Computed values

Q: What does r²SCAN+U give for monoclinic O7Si2Ti2 [C2/m]?
A: The largest atomic moment is 0.73 μB, the magnetisation is 0.00 T and the lead of parallel spins over the best other order is -10 meV per magnetic atom.

Task: estimate the r²SCAN+rVV10 result for trigonal Na2Y7 [P-3m1] (remark: the magnetic order is undecided).
Answer: largest atomic moment 0.39 μB, magnetisation 0.10 T, size of the spin polarisation at Fermi level 8 % and lead of parallel spins over the best other order 1.8 meV per magnetic atom

Task: estimate the DFT (r2SCAN) result for monoclinic Br3La8Ni26 [P2/m] (remark: the magnetic order is undecided).
Answer: largest atomic moment 0.47 μB, magnetisation 0.10 T, size of the spin polarisation at Fermi level 57 % and lead of parallel spins over the best other order 0.0 meV per magnetic atom

Q: What does DFT (r2SCAN) give for tetragonal Co2LiNi2 [I4/mmm] (remark: the magnetic order is undecided)?
A: The largest atomic moment is 1.97 μB, the magnetisation is 1.00 T, the size of the spin polarisation at Fermi level is 68 % and the lead of parallel spins over the best other order is 1 meV per magnetic atom.